First-principles data

| Compound | Symmetry | Method | Result |
|---|---|---|---|
| Zr6N5 | C2/m | r2SCAN | magnetic moment 0.0 μB/atom |
| Cu6HfWTe4Se4 | F-43m | r2SCAN | theoretical band gap 0.9 eV |
| TcGa31Sn7Sb16AsTe8 | Cm | r²SCAN+rVV10 | volume 29 Å³/atom |
| Sr2BiGaS5 | Pnma | r²SCAN+rVV10 | magnetic moment 0.0 μB/atom |